Computed values

crystal, space group, method, formation energy from the elements [eV/atom]
InAuBa, "P-6m2, No. 187", r²SCAN, -0.69